Computed values

Crystal  Space group  Case  Method  Remark  Result  measured
Pb<sub>2</sub>CdSnS<sub>4</sub>  R3m, no. 160  -  PET-MAD-S 1.6 (machine-learned potential)  -  atomic volume 25 Å³/atom  -
SnCdSSe  P2/m, no. 10  -2.4% equibiaxial strain in (001), other strain components zero  r2SCAN  doubtful: differences from other cells or methods may come from unequal k-meshes, smearings or other settings  reflectance R at λ = 589 nm 48.36 %; RI at 589 nm 3.948; extinction coefficient at 589 nm 2.469  -
Pb<sub>2</sub>Cd<sub>3</sub>SnS<sub>6</sub>  P3m1, no. 156  -  PET-OMat-S (machine-learned potential)  -  atomic volume 23 Å³/atom  -
BaOsFeO6  P312  -  PET-OMat-S (machine-learned potential)  -  atomic volume 15 Å³/atom  -
KZrTe<sub>2</sub>  R3m, no. 160  -  r²SCAN+SOC  -  mean density of states in a window of roughly ±0.2 eV centred on E<sub>F</sub> 0.592 states/eV per atom  -
NaMnO<sub>2</sub>  P2/c, no. 13  -  HSE06  -  net magnetic moment μ 0.0 μB per atom  -
Pd3Au3In2  Pmmm  -  MACE-MPA-0 (machine-learned potential)  without LO-TO splitting  highest Γ-point phonon frequency 156 1/cm  -
eta-AuSn<sub>4</sub>  Ccce, no. 68  initial space group Aea2  PET-MAD-S 1.6 (machine-learned potential)  -  formation energy per atom 0.0 eV per atom  AuSn4 (η, Aea2): formation enthalpy -38.7 kJ/mol (273 K)
CoNi2Zn  P4/mmm  -  PBEsol+DMFT  -  calculated band-gap energy 0.0 eV  -
MgPb4S3Se2  I4/mmm  -  PET-OMAD-S (machine-learned potential)  -  bulk modulus 47 GPa  -
WPtS3Se  Pm  -  r²SCAN+rVV10  -  reflectance R at λ = 589 nm 37.81 %; RI at 589 nm 2.753; extinction coefficient at 589 nm 1.903; RI at 193 nm 1.930; extinction coefficient at 193 nm 1.765  -
GaB4P5  R3m  -  AM05  -  mean density of states in a window of roughly ±0.2 eV centred on E<sub>F</sub> 0.086 states/eV per atom  -